{"compound": "ordered Ga0.5Al0.5N", "space_group": "No. 160", "system": "+1% (11-20) biaxial strain", "method": "DFT (PBEsol)", "E_strain [meV/atom]": 2.877, "average in-plane stress (σxx + σyy)/2 (tensile > 0) [GPa]": 4.177}
{"compound": "ordered Sn0.25Si0.25Ge0.5", "space_group": "No. 166", "system": "+2.25% (0001) biaxial strain", "method": "GFN1-xTB (tight binding)", "E_strain [meV/atom]": 7.866, "average in-plane stress (σxx + σyy)/2 (tensile > 0) [GPa]": 2.078}